Simulation summary

SnInTe3 (space group P21/m, no. 11); optB88-vdW; magnetic moment per atom: 0.0 μB/atom
Sn2Na2O3 (space group I213, no. 199); r2SCAN+rVV10; magnetic moment per atom: 0.0 μB/atom
BiNiLa3 (space group Pnma, no. 62); r2SCAN; shear modulus G: 24 GPa; modulus of elasticity: 61 GPa
IrGd2Te (space group Pnma, no. 62); r2SCAN+rVV10; E_surf for the lowest-energy termination of the most easily formed face: 0.67 J/m^2; work function Φ for the most stable facet and termination: 4.39 eV
kotulskite (PdTe) (space group P63/mmc, no. 194); r2SCAN; mass density: 8.94 g/cm^3; energy relative to competing phases: 23 meV atom⁻¹; energy of cohesion: 3.54 eV atom⁻¹; total DOS at the Fermi energy: 0.53 per eV per atom; vs measured: density = 9.18 g/cm³ (kotulskite, nickeline type), cohesive energy = 626 kJ/mol (heats of formation)
CrGa2Se4 (space group P-3m1, no. 164); r2SCAN+rVV10 (remark: the magnetic order is undecided); magnetic moment per atom: 0.6 μB/atom
SnPdSr3O6 (space group C2/c, no. 15); a learned potential, on a structure that the potential relaxed and DFT didn't; volume after relaxation with a machine-learning interatomic potential instead of DFT: 14.51 Å3/atom; formation energy from a machine-learning potential on its own relaxed structure without DFT relaxation: -2.436 eV atom⁻¹; MLIP energy above competing phases (MLIP-relaxed structure, no DFT relaxation): 34 meV atom⁻¹
ordered Mg0.25Hg0.75Te (space group P-43m, no. 215); r2SCANh; magnetic moment per atom: 0.0 μB/atom
Zr2CeN4 (space group Cmcm, no. 63); r2SCAN; magnetic moment per atom: 0.0 μB/atom
Zn6PtO8 (space group C2/m); derived from HSE06, and from the study of doping limits (r2SCAN, against HSE06's band edges); energy span from the hole-doping limit to the electron-doping limit: 1.94 eV
Ti2Hf5Sc2N10 (space group Cmcm, no. 63); r2SCAN; mass density: 9.56 g/cm^3; energy relative to competing phases: 33 meV atom⁻¹; energy of cohesion: 7.09 eV atom⁻¹; total DOS at the Fermi energy: 0.27 per eV per atom
ZnSrPF (space group P4/nmm, no. 129), (1 0 3)-oriented surface; r2SCAN; surface formation energy: 0.8 J/m^2